Calculations on Ba2CuAu2 (space group C2/m) with DFT-r2SCAN yield a volume-specific absorption cross-section σ_abs/V of a small sphere in H₂O (400–700 nm) of 31 μm²/μm³ and a volume-specific absorption cross-section σ_abs/V of a small sphere in H₂O (700–1350 nm) of 8.0 μm²/μm³.

With DFT-r2SCAN, we obtain for K2Na2Nd4Nb2O13 (space group C2/c) an elastic stiffness C44 of 42.1 GPa, an elastic stiffness C55 of 45.9 GPa, an elastic stiffness C66 of 35.9 GPa, an elastic stiffness C15 of -10.5 GPa, an elastic stiffness C25 of 3.5 GPa and an elastic stiffness C35 of -21.7 GPa.

With DFT-r2SCAN, we obtain for Al3GdC3 (space group P63/mmc, No. 194) an imaginary dielectric function ε2 (interband only) at 0.5 eV of 0.61, an imaginary dielectric function ε2 (interband only) at 0.75 eV of 0.48, an imaginary dielectric function ε2 (interband only) at 1 eV of 2.1, an imaginary dielectric function ε2 (interband only) at 1.25 eV of 3.7, an imaginary dielectric function ε2 (interband only) at 1.5 eV of 4.8 and an imaginary dielectric function ε2 (interband only) at 2 eV of 5.8.

With DFT-r2SCAN, we obtain for Ga2Ag4Cu (space group Cmmm, No. 65) an elastic stiffness C44 of 48.7 GPa, an elastic stiffness C55 of 16.6 GPa and an elastic stiffness C66 of 50.8 GPa.